Simulation summary

α-Al2O3 in R-3c, interstitial Al, charge 0, spin 1/2, about C3 symmetry, nucleus: Al with 3 O at 1.80 Å and 1 Al at 2.24 Å, part of the defect, 2.42 Å from the atom with the most spin | DD-PBE0 on HSE06 geometries (remark: the state is in doubt) | quadrupole coupling eQVzz/h of ²⁷Al -25.6 MHz | net spin on the atom (in its Voronoi cell) 0.308 electrons